| crystal | method | zero-point energy change on adsorption [eV] | net Bader charge on the adsorbate [e] | work function change on adsorption (one adsorbate per 1.11 nm²) [eV] | highest harmonic wavenumber of the adsorbate [cm-1] |
|---|---|---|---|---|---|
| CH3C(CH3)NH(ads) on Mo(321) | rev-vdW-DF2 | 0.01 | -0.63 | -0.34 | 3319 |